compound	symmetry	case	method	result
AlN	P63mc	ordered alloy with B on 1 of 8 Al sites, wurtzite structure, neutral Al7BN8 cell of symmetry P3m1	PBEsol	average cell edge a reduced to the host unit cell 3.055 angstrom; average lattice parameter c referred to the host unit cell 4.870 angstrom
Si	Fd3̄m, cubic	ordered alloy with Sn on 1 of 16 Si sites, neutral Si15Sn cell of symmetry F-43m	RPBE	average cell edge a reduced to the host unit cell 5.573 angstrom
GaN	P63mc	ordered alloy with Al on 1 of 2 Ga sites, wurtzite structure, neutral GaAlN2 cell of symmetry P3m1, Al fills whole (0001) planes	r²SCAN	average cell edge a reduced to the host unit cell 3.144 angstrom; average lattice parameter c referred to the host unit cell 5.096 angstrom; misfit volume per Al solute atom with respect to the pure host -2.0 Å^3